Simulation summary

Formula & Case & Functional & Remark & Result \\
\hline
amorphous 3:1:1 indium-gallium-zinc oxide & O atom (bonded to 2 In and 2 Zn; 3.81 Å from the defect) at an O vacancy (charge +2; the missing O was bonded to 3 In; nearest metals In at 2.1 Å, In at 2.2 Å, In at 2.3 Å, In at 3.2 Å and In at 3.3 Å) & DFT (r2SCAN) & such values missed their lab check; a learned potential made the glass & electric quadrupole coupling constant C_Q of the O-17 nucleus 2.30 MHz; electric-field-gradient (EFG) asymmetry η 0.68 \\
amorphous 2:3:1 indium-gallium-zinc oxide & O atom (bonded to 2 In and 1 Ga at 1.82 to 2.10 Å), undefected host, quenched structure no. 1 & DFT (r2SCAN) & such values missed their lab check; a learned potential made the glass & electric quadrupole coupling constant C_Q of the O-17 nucleus 5.38 MHz; electric-field-gradient (EFG) asymmetry η 0.57 \\
amorphous 1:1:4 indium-gallium-zinc oxide & O atom (bonded to 1 In and 3 Zn at 1.96 to 2.10 Å), undefected host, quenched structure no. 3 & r2SCAN with semicore states & such values missed their lab check; a learned potential made the glass & electric quadrupole coupling constant C_Q of the O-17 nucleus -3.27 MHz \\
reduced-density amorphous InGaZnO$_4$ (ρ = 5.53 g cm⁻³) & O atom (bonded to 3 In and 1 Zn; to 3 In without the defect; 3.90 Å from the defect) at interstitial H (charge +1; as a hydroxyl; nearest metals Zn at 2.4 Å, Zn at 2.5 Å, Zn at 2.7 Å, In at 3.1 Å and Ga at 3.4 Å) & HSE06 on r2SCAN geometries & such values missed their lab check; a learned potential made the glass; includes a lasting rearrangement of the glass & electric quadrupole coupling constant C_Q of the O-17 nucleus 2.53 MHz \\
amorphous indium-gallium oxide (1:1 In:Ga) & O atom (bonded to 1 In and 2 Ga; 2.87 Å from the defect) at an O vacancy holding two H (charge 0; as two H on metals; the missing O was bonded to 2 In and 1 Ga; nearest metals Ga at 1.9 Å, In at 2.1 Å, In at 2.2 Å, Ga at 3.6 Å and In at 3.7 Å) & HSE06 on r2SCAN geometries & such values missed their lab check; a learned potential made the glass & electric quadrupole coupling constant C_Q of the O-17 nucleus 5.84 MHz \\
amorphous In2O3 & O atom (neighbours In at 2.09 Å (which has 5 O), In at 2.12 Å (6 O), In at 2.17 Å (6 O), In at 2.30 Å (5 O); 2.61 Å from the defect) at interstitial H (charge -1; as H on metal; nearest metals In at 1.9 Å, In at 2.0 Å, In at 2.9 Å, In at 3.1 Å and In at 3.1 Å) & HSE06 on r2SCAN geometries & such values missed their lab check; a learned potential made the glass; usually not the lowest form at this charge & electric quadrupole coupling constant C_Q of the O-17 nucleus -3.66 MHz; electric-field-gradient (EFG) asymmetry η 0.74 \\
amorphous indium-gallium oxide (3:1 In:Ga) & O atom (bonded to 4 In; to 3 In without the defect; 3.60 Å from the defect) at interstitial H (charge +1; as a hydroxyl; nearest metals In at 2.7 Å, In at 2.8 Å, In at 2.8 Å, In at 3.0 Å and In at 3.0 Å) & DFT (r2SCAN) & such values missed their lab check; a learned potential made the glass; includes a lasting rearrangement of the glass & electric quadrupole coupling constant C_Q of the O-17 nucleus 3.57 MHz; electric-field-gradient (EFG) asymmetry η 0.26 \\
amorphous indium-gallium oxide (1:5 In:Ga) & O atom (bonded to 1 In and 2 Ga; 3.34 Å from the defect) at an O vacancy (charge +2; the missing O was bonded to 3 Ga; nearest metals Ga at 2.1 Å, Ga at 2.6 Å, Ga at 2.7 Å, Ga at 3.1 Å and Ga at 3.4 Å) & HSE06 on r2SCAN geometries & such values missed their lab check; a learned potential made the glass; includes a lasting rearrangement of the glass & electric quadrupole coupling constant C_Q of the O-17 nucleus 5.00 MHz \\
amorphous 1:4:1 indium-gallium-zinc oxide & O atom (bonded to 1 In, 1 Ga and 1 Zn; 2.82 Å from the defect) at an O vacancy holding one H (charge -1; as H on metal; the missing O was bonded to 3 Ga; nearest metals Ga at 1.5 Å, Ga at 1.6 Å, Ga at 2.1 Å, Ga at 2.7 Å and Ga at 3.4 Å) & DFT (r2SCAN) & such values missed their lab check; a learned potential made the glass; metals trap two of the electrons, and in HSE06 such forms are almost never as stable as charge +1 & electric quadrupole coupling constant C_Q of the O-17 nucleus 4.31 MHz; electric-field-gradient (EFG) asymmetry η 0.48 \\
amorphous 1:1:2 indium-gallium-zinc oxide & O atom (bonded to 2 Ga and 1 Zn; 3.66 Å from the defect) at interstitial H (charge +1; as a hydroxyl; nearest metals Ga at 2.4 Å, Zn at 2.6 Å, Zn at 2.8 Å, Ga at 2.8 Å and In at 3.0 Å) & HSE06 on r2SCAN geometries & such values missed their lab check; a learned potential made the glass & electric quadrupole coupling constant C_Q of the O-17 nucleus -4.17 MHz \\
amorphous 2:1:2 indium-gallium-zinc oxide & O atom (bonded to 2 In, 1 Ga and 1 Zn at 2.01 to 2.26 Å), undefected host, quenched structure no. 4 & DFT (r2SCAN) & such values missed their lab check; a learned potential made the glass & electric quadrupole coupling constant C_Q of the O-17 nucleus 2.39 MHz; electric-field-gradient (EFG) asymmetry η 0.85 \\
amorphous indium-zinc oxide (1:3 In:Zn) & O atom (bonded to 4 Zn; 3.89 Å from the defect) at interstitial H (charge +1; as a hydroxyl; nearest metals Zn at 2.4 Å, Zn at 2.4 Å, Zn at 2.5 Å, Zn at 2.9 Å and Zn at 2.9 Å) & HSE06 on r2SCAN geometries & such values missed their lab check; a learned potential made the glass; the sign means little, as η is near 1 & electric quadrupole coupling constant C_Q of the O-17 nucleus -1.91 MHz \\
amorphous indium-zinc oxide (5:1 In:Zn) & O atom (bonded to 2 In and 2 Zn; 2.93 Å from the defect) at an O vacancy (charge 0; the missing O was bonded to 4 In; nearest metals In at 2.1 Å, In at 2.2 Å, In at 2.6 Å, In at 2.7 Å and Zn at 3.3 Å) & LAK on r2SCAN geometries & such values missed their lab check; a learned potential made the glass; the structure isn't a minimum in HSE06 & electric quadrupole coupling constant C_Q of the O-17 nucleus 1.67 MHz \\
Ga$_2$O$_3$ in the amorphous phase & O atom (bonded to 3 Ga; 2.68 Å from the defect) at an O vacancy (charge +2; the missing O was bonded to 3 Ga; nearest metals Ga at 2.4 Å, Ga at 2.5 Å, Ga at 2.6 Å, Ga at 3.5 Å and Ga at 3.5 Å) & HSE06 on r2SCAN geometries & such values missed their lab check; a learned potential made the glass; includes a lasting rearrangement of the glass; the sign means little, as η is near 1 & electric quadrupole coupling constant C_Q of the O-17 nucleus -5.79 MHz \\
amorphous gallium-zinc oxide (2:1 Ga:Zn) & O atom (bonded to 2 Ga and 1 Zn; 2.72 Å from the defect) at an O vacancy (charge +2; the missing O was bonded to 1 Ga and 2 Zn; nearest metals Ga at 1.9 Å, Zn at 2.9 Å, Ga at 2.9 Å, Zn at 3.0 Å and Zn at 3.1 Å) & DFT (r2SCAN) & such values missed their lab check; a learned potential made the glass & electric quadrupole coupling constant C_Q of the O-17 nucleus 5.41 MHz; electric-field-gradient (EFG) asymmetry η 0.42 \\
amorphous 2:1:1 indium-gallium-zinc oxide & O atom (of a hydroxyl; neighbours Zn at 2.02 Å (which has 4 O), Zn at 2.09 Å (5 O), In at 2.17 Å (6 O); H at 0.996 Å; 1.0 Å from the defect) at interstitial H (charge +1; as a hydroxyl; nearest metals Zn at 2.4 Å, In at 2.6 Å, Zn at 2.6 Å, Ga at 2.7 Å and In at 2.8 Å) & LAK on r2SCAN geometries & such values missed their lab check; a learned potential made the glass; includes a lasting rearrangement of the glass & electric quadrupole coupling constant C_Q of the O-17 nucleus -4.04 MHz; electric-field-gradient (EFG) asymmetry η 0.36 \\
amorphous In-Zn oxide (In:Zn = 1:1) & O atom (bonded to 3 In and 1 Zn; 3.78 Å from the defect) at interstitial H (charge -1; as a hydroxyl; nearest metals Zn at 2.4 Å, Zn at 2.5 Å, In at 2.5 Å, In at 2.6 Å and In at 2.7 Å) & HSE06 on r2SCAN geometries & such values missed their lab check; a learned potential made the glass; it may ionize in a larger cell; metals trap two of the electrons, and in HSE06 such forms are almost never as stable as charge +1; includes a lasting rearrangement of the glass & electric quadrupole coupling constant C_Q of the O-17 nucleus 2.04 MHz \\
amorphous In-Ga-Zn oxide (In:Ga:Zn = 1:3:2) & O atom (bonded to 1 In, 1 Ga and 1 Zn; 2.98 Å from the defect) at interstitial H (charge -1; as a hydroxyl; nearest metals Ga at 2.4 Å, Zn at 2.7 Å, Ga at 2.9 Å, In at 3.1 Å and In at 3.2 Å) & DFT (r2SCAN) & such values missed their lab check; a learned potential made the glass; metals trap two of the electrons, and in HSE06 such forms are almost never as stable as charge +1; includes a lasting rearrangement of the glass & electric quadrupole coupling constant C_Q of the O-17 nucleus 5.28 MHz; electric-field-gradient (EFG) asymmetry η 0.46 \\
amorphous 4:2:3 indium-gallium-zinc oxide & O atom (bonded to 2 In and 2 Ga; 2.81 Å from the defect) at an O vacancy (charge +2; the missing O was bonded to 2 In and 2 Ga; nearest metals Ga at 2.3 Å, In at 2.3 Å, Ga at 2.6 Å, In at 2.6 Å and In at 3.4 Å) & DFT (r2SCAN) & such values missed their lab check; a learned potential made the glass & electric quadrupole coupling constant C_Q of the O-17 nucleus 2.91 MHz; electric-field-gradient (EFG) asymmetry η 0.83 \\
amorphous 4:1:1 indium-gallium-zinc oxide & O atom (bonded to 3 In at 2.06 to 2.09 Å), undefected host, quenched structure no. 3 & DFT (r2SCAN) & such values missed their lab check; a learned potential made the glass & electric quadrupole coupling constant C_Q of the O-17 nucleus 5.12 MHz; electric-field-gradient (EFG) asymmetry η 0.61 \\
amorphous In-Zn oxide (In:Zn = 2:1) & O atom (bonded to 3 In and 1 Zn; 2.79 Å from the defect) at interstitial H (charge +1; as a hydroxyl; nearest metals In at 2.6 Å, Zn at 2.6 Å, In at 2.7 Å, In at 3.1 Å and In at 3.2 Å) & HSE06 on r2SCAN geometries & such values missed their lab check; a learned potential made the glass; includes a lasting rearrangement of the glass & electric quadrupole coupling constant C_Q of the O-17 nucleus -3.89 MHz \\
amorphous indium-gallium oxide (2:1 In:Ga) & O atom (bonded to 2 In and 1 Ga at 1.81 to 2.27 Å), undefected host, quenched structure no. 2 & HSE06 on r2SCAN geometries & such values missed their lab check; a learned potential made the glass & electric quadrupole coupling constant C_Q of the O-17 nucleus 2.59 MHz \\
amorphous In-Ga-Zn oxide (In:Ga:Zn = 3:1:2) & O atom (bonded to 3 In, 1 Ga and 1 Zn; to 2 In and 1 Ga without the defect; 3.64 Å from the defect) at interstitial H (charge -1; as H on metal; nearest metals Ga at 1.7 Å, In at 1.9 Å, Zn at 2.2 Å, Ga at 3.0 Å and In at 3.4 Å) & LAK on r2SCAN geometries & such values missed their lab check; a learned potential made the glass; the structure isn't a minimum in HSE06; usually not the lowest form at this charge; the sign means little, as η is near 1 & electric quadrupole coupling constant C_Q of the O-17 nucleus -1.69 MHz \\
amorphous 1:3:6 indium-gallium-zinc oxide & O atom (bonded to 2 Ga and 2 Zn; 3.34 Å from the defect) at an O vacancy holding one H (charge -1; as H on metal; the missing O was bonded to 1 Ga and 2 Zn; nearest metals Ga at 1.5 Å, Zn at 1.7 Å, Zn at 1.8 Å, Zn at 2.7 Å and Ga at 3.3 Å) & LAK on r2SCAN geometries & such values missed their lab check; a learned potential made the glass; metals trap two of the electrons, and in HSE06 such forms are almost never as stable as charge +1 & electric quadrupole coupling constant C_Q of the O-17 nucleus -3.02 MHz \\
amorphous In-Ga-Zn oxide (In:Ga:Zn = 2:2:1) & O atom (bonded to 1 In, 1 Ga and 1 Zn; 3.18 Å from the defect) at interstitial H (charge +1; as a hydroxyl; nearest metals Ga at 2.5 Å, Zn at 2.6 Å, In at 2.8 Å, In at 2.8 Å and In at 3.0 Å) & DFT (r2SCAN) & such values missed their lab check; a learned potential made the glass & electric quadrupole coupling constant C_Q of the O-17 nucleus 4.54 MHz; electric-field-gradient (EFG) asymmetry η 0.24 \\
amorphous indium-zinc oxide (1:2 In:Zn) & O atom (of a hydroxyl; neighbours Zn at 2.02 Å (which has 4 O), In at 2.16 Å (5 O), In at 2.34 Å (6 O); H at 1.010 Å; 1.01 Å from the defect) at interstitial H (charge +1; as a hydroxyl; nearest metals Zn at 2.4 Å, Zn at 2.6 Å, Zn at 2.6 Å, In at 2.7 Å and In at 2.8 Å) & DFT (r2SCAN) & such values missed their lab check; a learned potential made the glass; the sign means little, as η is near 1 & electric quadrupole coupling constant C_Q of the O-17 nucleus 4.19 MHz; electric-field-gradient (EFG) asymmetry η 0.96 \\
amorphous 3:2:1 indium-gallium-zinc oxide & O atom (bonded to 2 In, 1 Ga and 1 Zn; 3.76 Å from the defect) at an O vacancy (charge 0; the missing O was bonded to 2 In and 2 Ga; nearest metals In at 2.1 Å, In at 2.1 Å, Ga at 2.1 Å, Ga at 2.4 Å and In at 3.5 Å) & DFT (r2SCAN) & such values missed their lab check; a learned potential made the glass & electric quadrupole coupling constant C_Q of the O-17 nucleus 2.10 MHz; electric-field-gradient (EFG) asymmetry η 0.60 \\
amorphous 1:2:1 indium-gallium-zinc oxide & O atom (bonded to 3 Ga; 3.13 Å from the defect) at interstitial H (charge -1; as H on metal; nearest metals Zn at 1.8 Å, In at 1.9 Å, Zn at 2.8 Å, Ga at 3.0 Å and Zn at 3.2 Å) & LAK on r2SCAN geometries & such values missed their lab check; a learned potential made the glass; usually not the lowest form at this charge; includes a lasting rearrangement of the glass & electric quadrupole coupling constant C_Q of the O-17 nucleus 4.42 MHz \\
amorphous gallium-zinc oxide (1:2 Ga:Zn) & O atom (bonded to 2 Ga and 1 Zn at 1.81 to 1.99 Å) (the higher in coupling of 2 such), undefected host, quenched structure no. 1 & DFT (r2SCAN) & such values missed their lab check; a learned potential made the glass & electric quadrupole coupling constant C_Q of the O-17 nucleus 5.22 MHz; electric-field-gradient (EFG) asymmetry η 0.80 \\